First-principles data

PBE predicts that trigonal NaGe₂ (P-3m1) (fixed SrGe₂ cell) has a density of electronic states g(E) within roughly 0.2 eV on either side of the Fermi level of 0.462 states/eV per atom and an avg. Fermi velocity vF of 5.076 10⁵ m/s.

SevenNet-l3i5 (machine-learned potential) gives tetragonal Ni₃Cu (I4/mmm) (-1.5% uniaxial deformation along [110]) a mean atomic volume of 11 Å³ per atom.